DFT results

r2SCAN meta-GGA predicts that the (001) surface of B11 TiAu (P4/nmm) (ending in Au over Ti) has a direction-averaged surface stress (tensile positive) of 3.4 N/m.
r²SCAN with HSE06 band edges predicts that a magnesium substitutional on copper in Cu3PSe3S (No. 8) (site 2a at 0 0 0, in the growth that favours it most) (remark: further charges may be stable) has a defect formation energy at the valence band maximum (q = +1) of 0.45 eV and a defect formation energy at the valence band maximum (q = 0) of 1.55 eV.
r²SCAN+U predicts that a neutral phosphorus vacancy defect in CaFe3O(PO4)3 (No. 11) (site 2e at 0.68 0.25 0.11, P-rich) has a defect formation energy of 12.0 eV.
r²SCAN+U predicts that Ca2CoSbO6(10-1) surface (No. 14) (terminated by 2 O, with O beneath, from the bulk band edges) has a VBM depth below vacuum of 6.3 eV.
HSE06 hybrid DFT gives a nitrogen substitutional on oxygen in BiZn2VO6 (No. 2) (site 2i at 0.44 0.62 0.19) a trap level Et − Ev (+/0) of 0.52 eV, a trap depth Ec − Et (+/0) of 3.53 eV, a trap level Et − Ev (0/-) of 1.31 eV and a trap depth Ec − Et (0/-) of 2.74 eV.
r²SCAN with HSE06 band edges gives Tm on La's site in La2O2Se (P-3m1) a photoluminescence linewidth at 300 K for recombination of a valence-band hole with the defect in charge state -1 of 0.50 eV.
r²SCAN+rVV10 with HSE06 band edges gives an indium vacancy defect in AgCd2InS4 (No. 121) (remark: further charges may be stable) a no. of unpaired e⁻ (charge +3) of 0.00, a no. of unpaired e⁻ (charge +2) of 1, a no. of unpaired e⁻ (charge +1) of 0.00, a no. of unpaired e⁻ (charge 0) of 1, a no. of unpaired e⁻ (charge -1) of 0.00 and a no. of unpaired e⁻ (charge -2) of 1.
r2SCAN meta-GGA predicts that CaPdAl(010) surface (No. 57) (terminated by half a plane of Al, with Ca beneath) has a direction-averaged surface stress (tensile positive) of 0.6 N/m.
r²SCAN+rVV10 with HSE06 band edges predicts that Se on Sn's site in Al4SnSe7 (Pc) has a zero-phonon energy for electron capture at a centre of charge -1 of 1.76 eV, a relaxation energy E_rel (electron capture, initial charge -1) of 0.99 eV, a mean phonon energy Eph for capture of an electron by the -1 charge state of 20 meV, a lower-bound Huang-Rhys factor for capture of an electron by the defect with charge -1 of 49.9, a classical barrier for nonradiative electron capture in the -1 charge state of 0.15 eV and a luminescence band maximum for radiative capture of an electron by the defect with charge -1 of 0.77 eV.
HSE06 hybrid DFT gives a sulfur self-interstitial in Ge3SeS2 (No. 11) (remark: further charges may be stable) a trap level Et − Ev (0/2-) of 0.80 eV and a trap depth Ec − Et (0/2-) of 0.10 eV.
r²SCAN with HSE06 band edges predicts that interstitial O in MgSe2O5 (Pbcn) (in the growth that favours it most) (remark: further charges may be stable) has a defect formation energy at the valence band maximum (q = 0) of 2.73 eV, a defect formation energy at the valence band maximum (q = -1) of 4.73 eV and a defect formation energy at the valence band maximum (q = -2) of 7.16 eV.
r2SCAN meta-GGA predicts that the (001) surface of NdRh2Si2 (I4/mmm) (ending in Nd over Si) has an electron work function of 2.6 eV.
r2SCAN meta-GGA gives a single nickel impurity atom in CePd2Si2 (No. 139) (remark: it replaces Pd; with a chemical potential of -1.18 eV for the replaced atom) an enthalpy of solution from the pure element of -0.68 eV.
r2SCAN meta-GGA gives one aluminum and one tungsten atom with their lattice sites swapped in WPt9Al2 (No. 123) (charge: 0) a ΔE for site exchange of a nearby atom pair of -0.03 eV.
HSE06 hybrid DFT gives RbOsOBr4 (C2/m) a calculated single-layer band gap of 1.19 eV.
r²SCAN+rVV10 predicts that the (150) surface of V2MoO8 (Cmm2) (ending in half a plane of O over O) has a calculated energy gap at the surface of 1.16 eV.
r2SCAN meta-GGA predicts that the (10-10) surface of ScZrIn (P63/mmc) (ending in ScIn over 2 Zr) has an on-site magnetic moment μ of the outermost Zr atoms of 0.51 Bohr magnetons.
HSE06 hybrid DFT gives a lithium-on-tantalum antisite in LiNbO3-type LiTaO3 a trap level Et − Ev (0/4-) of 2.05 eV and a trap depth Ec − Et (0/4-) of 3.36 eV.
HSE06 hybrid DFT gives the (100) surface of Ba5ZrN4F2 (Amm2) (ending in Ba2N over ZrN2, from the bulk band edges) (remark: The ionisation energy lies outside the usual range, so it may be wrong) an electron affinity χ of 0.2 eV.
HSE06 hybrid DFT predicts that the complex formed by an aluminum substitutional on hafnium and a magnesium substitutional on hafnium in ordered Hf0.5Zr0.5O2 (No. 7) (an ordered alloy) (remark: the host may rearrange around Al_Hf–Mg_Hf(-1)) has a trap level Et − Ev (-/3-) of 1.81 eV and a trap depth Ec − Et (-/3-) of 3.78 eV.
HSE06 hybrid DFT predicts that a selenium self-interstitial in La4N2Se3 (No. 15) has a trap level Et − Ev (2+/0) of 0.86 eV, a trap depth Ec − Et (2+/0) of 1.53 eV, a trap level Et − Ev (0/2-) of 1.74 eV and a trap depth Ec − Et (0/2-) of 0.65 eV.
HSE06 hybrid DFT gives ordered Cu3Ta0.5Nb0.5S4(110) surface (No. 115) (terminated by half a plane of Cu, with 4 S beneath, from the bulk band edges) a VBM depth below vacuum of 5.3 eV.
r²SCAN+rVV10 with HSE06 band edges gives the sodium interstitial in zinc-blende InAs (No. 216) (in the growth that favours it most) an energy of defect formation with the Fermi level at the gap centre of 0.11 eV.
HSE06 hybrid DFT gives Ga on Ti's site next to a vacancy of O in rutile TiO2 (P42/mnm) (remark: sensitive to the host's soft mode; shallow levels aren't counted) a max. stable charge state of 2 e and a minimum stable charge of 0 e.